formula & case & method & remark & energy of adsorption, negative when adsorption is favorable [eV] \\
\hline
Sn(NMe2)4 adsorbed on α-quartz SiO2(0001) with 9.7 geminal silanols per nm² & associative (non-dissociative) adsorption at 0.70 nm⁻² & RPBE-D3//r2SCAN+rVV10 & the same calculation in r2SCAN+rVV10 missed its lab check; at best metastable, as a reacted form is lower in r2SCAN+rVV10 & -0.88 \\